Simulation summary

We ran DFT-LDA on nickel monosilicide (space group P6_3/mmc) (remark: doubtful: it includes the strain energy of another functional's geometry) and found that its energy difference ΔE with respect to the Pnma phase is 547.9 meV/atom. We ran r²SCAN on MoO3-II (space group P21/m) (remark: doubtful: it includes the strain energy of another functional's geometry) and found that its energy difference ΔE with respect to the Pnma phase is 0.05 meV/atom.